DD-PBE0 on HSE06 geometries gives Te on As's site next to a vacancy of Ga in zinc-blende GaAs (F-43m) (charge 0, spin 1, about C3v symmetry, nucleus: As with 4 Ga at 2.45 to 2.47 Å, 4.11 Å from the atom with the most spin, mean of 3 alike) (remark: the ground state is unsure; probably depends on the cell's size) a ⁷⁵As NQCC of 7.32 MHz and a spin density integrated over the atom's Voronoi cell of 0.031 electrons.
PBEsol on HSE06 geometries predicts that As on N's site next to Zn on Ga's site in wurtzite GaN (P63mc) (charge 0, spin 1/2, about Cs symmetry, nucleus: As with 3 Ga at 2.28 to 2.29 Å and 1 Zn at 2.37 Å, part of the defect and with the most spin) has a ⁷⁵As NQCC of 176 MHz and a spin density integrated over the atom's Voronoi cell of 0.388 electrons.